Computed values

| Formula | Space group | System | Method | Remark | Result |
|---|---|---|---|---|---|
| CdMg₂S₂Se | No. 8 | - | GLLB-SC | - | electron effective mass 0.23 m₀ |
| (100) PtPd₂Ag₆ surface | No. 12 | 4.2-Å-thick slab | r²SCAN | - | vacuum work function 4.34 eV |
| Sc₂Mn₃ZnCd₃ | No. 8 | - | r²SCAN+rVV10 | - | cell volume per atom 16.1 Å^3/atom |
| GaB₂P₃ | No. 8 | - | HSE06 | - | calculated maximum gap around the Fermi energy 1.041 eV; calculated ε(lowest unoccupied) − ε(highest occupied) 1.041 eV |
| Ba₄SrGaAl₅ | No. 187 | In-on-Ga substitution (In_Ga), 1 of 4 replaced | HSE06 | - | density of states within about 0.4 eV of the Fermi energy 0.544 states/eV per atom |
| calcium diantimonide | No. 70 | As-on-Sb substitution (As_Sb) (next to 4 Ca and 8 Sb), 1 of 16 replaced | r²SCAN | doubtful | density of states within about 0.4 eV of the Fermi energy 0.281 states/eV per atom |
| RhPt2CuAl8 | P422 | Pd substituting for Pt (next to 8 Al and 2 Cu), 1 in 4 | BEEF-vdW | - | density of states within about 0.4 eV of the Fermi energy 0.414 states/eV per atom |
| N₅S₅Cl | No. 15 | - | r²SCAN+D3(BJ) | - | lattice parameter a 7.958 Å; lattice parameter b 14.26 Å; unit-cell parameter c 7.129 Å |
| Hf₂TiSiO₈ | No. 119 | Sc-on-Ti substitution (Sc_Ti), 1 of 4 replaced | PET-OMat-S (machine-learned potential) | - | substitution energy E_sub 1.31 eV |
| Pd2CuSn4 | R-3m | (10-11) surface, 7.4 Å film | HSE06 | doubtful: it includes the strain energy of another functional's geometry | surface energy γ 0.69 J/m² |
| CrPt₂Au | No. 123 | Zn-on-Pt substitution (Zn_Pt), 1 of 16 replaced | r²SCAN | doubtful: it includes the strain energy of another functional's geometry | substitution energy E_sub -0.46 eV |
| ZrTi₂N₄ | No. 63 | Sb-on-Ti substitution (Sb_Ti), x_Sb = 12.5% | HSE06 | - | density of states within about 0.4 eV of the Fermi energy 0.056 states/eV per atom |
| (110) Nb₅CrMn₄ surface | No. 123 | 8.6-Å-thick slab | HSEsol | doubtful | vacuum work function 4.46 eV |
| Mo₂SeTe₃ | No. 10 | - | r²SCAN | doubtful: it includes the strain energy of another functional's geometry | ΔEf -0.40 eV atom⁻¹ |
| Sr₂MgCd₃Sb₂Bi₂ | No. 8 | - | AM05 | doubtful: it includes the strain energy of another functional's geometry | E_mix (ref. SrMg₂SbBi and SrCd₂SbBi, both P3m1) -2.888 meV/atom |
| (001) Pt₂Ag surface | No. 11 | 8.3-Å-thick slab | HSE06 | doubtful: it includes the strain energy of another functional's geometry | surface energy γ 1.37 J/m² |
| (100) URu₂Si₂ surface | No. 139 | 4.1-Å-thick slab | GGA-PBEsol | not the ground state | surface energy γ 2.34 J/m² |
| Ta6VRu | I4/mmm | - | r²SCAN | - | density of states within about 0.4 eV of the Fermi energy 0.944 states/eV per atom |
| (100) RbLi₂F₃ surface | No. 71 | 9.6-Å-thick slab | HSE06 | - | calculated Eg (direct) 7.572 eV |
| InAl₃N₄ | No. 38 | - | r²SCAN | - | calculated maximum gap around the Fermi energy 2.424 eV; calculated ε(lowest unoccupied) − ε(highest occupied) 2.424 eV |
| BaSrAl₄ | No. 216 | neutral Al vacancy (V_Al), calculated in a cell of 24 atoms | r²SCAN | - | average outward displacement of the defect's nearest neighbors 0.145 Å; largest displacement of a host atom 0.182 Å |
| Zr₂TiSiO₈ | No. 35 | neutral Ti vacancy (V_Ti), calculated in a cell of 48 atoms | WC | - | total magnetic moment per cell 4 μB; maximum atom-resolved spin moment 0.664 μB |
| ScZrNi₄Al₂ | No. 187 | Ga-on-Al substitution (Ga_Al), x_Ga = 12.5% | GGA-PBEsol | doubtful: differences from other cells or methods may come from unequal k-meshes, smearings or other settings | density of states within about 0.4 eV of the Fermi energy 0.650 states/eV per atom |
| Mg₁₅Sc | No. 187 | Li-on-Mg substitution (Li_Mg) (site 3 of 5), 1 of 45 replaced | LDA | doubtful: it includes the strain energy of another functional's geometry | substitution energy E_sub 0.03 eV |
| (112̄0) potassium hexafluorophosphate surface | No. 148 | 14.6-Å-thick slab | HSE12s | - | electron affinity (EA) 1.07 eV |
| gallium tantalate | No. 109 | - | MACE-MPA-0 (machine-learned potential) | - | ΔEf -2.57 eV atom⁻¹ |
| NbW4 | C2/m | (100) surface, 6.5 Å film | HSE06 | - | calculated VBM–CBM gap 0.00 eV |
| SrAuP | Pmmm | Te substituting for P, 25% Te | MS-PBEl | - | density of states within about 0.4 eV of the Fermi energy 0.291 states/eV per atom |
| lead scandium tantalate | No. 25 | - | rSCAN | - | calculated maximum gap around the Fermi energy 2.907 eV; calculated ε(lowest unoccupied) − ε(highest occupied) 2.907 eV |
| RuCo₇Ni₄ | No. 156 | - | LDA | - | density of states within about 0.4 eV of the Fermi energy 1.169 states/eV per atom; spin polarisation near the Fermi level -40.87 %; maximum atom-resolved spin moment 1.667 μB |
| Mg₂BrI₃ | No. 6 | - | SCAN+rVV10 | - | calculated maximum gap around the Fermi energy 4.129 eV; calculated ε(lowest unoccupied) − ε(highest occupied) 4.129 eV |
| MgCd₂SeTe₂ | No. 5 | neutral Mg vacancy (V_Mg), 24-site supercell, all Δμ = 0 relative to the elemental phases | r²SCAN | doubtful | formation enthalpy 3.58 eV |